Calculations on tetragonal GeLaNi (P4/nmm, #129) with PET-OMat-S (machine-learned potential) yield a bulk modulus B of 67 GPa.

With HSE06, we obtain for trigonal CaNi$_{4}$O$_{6}$S$_{2}$ (P$\bar{3}$m1, #164) a volume per atom of 13 Å³ per atom.

With PET-OMAD-S (machine-learned potential), we obtain for orthorhombic CdHgS$_{5}$Zn$_{3}$ (Imm2, #44) an E$_{form}$ of -0.6 eV atom⁻¹.

With HSE06, we obtain for CaPdGeSi2 (I4mm) an elastic constant C$_{33}$ of 132.9 GPa, an elastic constant C$_{44}$ of 43.27 GPa, a ν$_{H}$ of 0.350, an isotropic aggregate V$_{P}$ of 5.198 km/s, a speed of sound (shear waves, polycrystal) of 2.495 km/s and an elastic Debye temperature θ$_{D}$ of 317.1 K.

Calculations on AgSn (P21/m) with PBEsol yield a lowest zone-centre optic mode frequency (negative when imaginary) of 47.97 cm^-1.

Calculations on chalcopyrite CdP$_{2}$Sn (shear strain of +1.5% between the [110] and [001] directions) with PBEsol (remark: without LO-TO splitting) yield a highest Γ-point phonon frequency of 340 cm^-1.

Calculations on cubic ordered Sn$_{0.5}$Ge$_{2.5}$N$_{4}$ (F$\bar{4}$3m, #216) (biaxial ε$_{∥}$ = -0.8%, (001) plane) with BEEF-vdW yield a volume per atom of 11 Å³ per atom.

With HSE06, we obtain for rhombohedral NiSn$_{2}$ (R$\bar{3}$m, #166) (at the lattice parameters of AuSn$_{2}$) a mean density of states in a window of roughly ±0.2 eV centred on E$_{F}$ of 0.427 states/eV per atom.

Calculations on monoclinic GaSSeTl (C2/m, #12) (-3% axial strain in the [100] direction) with rVV10 yield a ΔE vs. the undeformed cell of 2.506 meV per atom and an applied uniaxial stress (σ > 0 for tension) of -0.967 GPa.

Calculations on monoclinic Ag$_{3}$BiCd$_{2}$O$_{6}$ (C2/m, #12) (biaxial ε$_{∥}$ = -2%, (010) plane) with LDA yield a volume per atom of 15 Å³ per atom.

Calculations on monoclinic CSi$_{6}$Sn (Pm, #6) with LDA (remark: doubtful: it includes the strain energy of another functional's geometry) yield an E$_{form}$ of 0.2 eV atom⁻¹.

With r2SCAN, we obtain for rhombohedral GeLa$_{2}$MgO$_{6}$ (R$\bar{3}$, #148) (+3% axial strain in the [11$\bar{2}$0] direction) a volume per atom of 12 Å³ per atom.

Calculations on Sc2Ni4BCSi2 (Amm2) with PET-OMat-S (machine-learned potential) yield a volume per atom of 12 Å³ per atom.

As measured, GaLaO3 (orthorhombic perovskite, Pnma) has a band gap of 4.4 eV. Calculations on hexagonal GaLaO$_{3}$ (P6$_{3}$/mmc, #194) with HSE06 yield a calculated E$_{gap}$ of 4.3 eV.

Calculations on Ti3Si (Pm-3n) with SevenNet-0 (machine-learned potential) yield a lowest zone-centre optic mode frequency (negative when imaginary) of 144.3 cm^-1.

Calculations on hexagonal C$_{2}$GaGeV$_{4}$ (P$\bar{6}$m2, #187) with r2SCAN (remark: without LO-TO splitting) yield a highest Γ-point phonon frequency of 682 cm^-1.